DFT results

* BaPtZnIn (R3m, no. 160): BEEF-vdW density of states within about 0.4 eV of the Fermi level 0.560 states/eV per atom